First-principles data

| formula | functional | bulk modulus [GPa] |
|---|---|---|
| ulexite (NaCaB₅O₆(OH)₆·5H₂O) | DFT-PBE | 31 |
| AlNb₄C₃ MAX phase | PBE+D3 | 231 |